DFT results

* Ti4Au4AlTl3 in P-43m: HISS longitudinal speed of sound in a polycrystal 4.087 km/s, transverse speed of sound in a polycrystal 1.994 km/s, elastic Debye temperature 244.7 K
* RuCo2Ga4 in I4/mmm: r2SCAN meta-GGA magnetic moment 0.1 μB per atom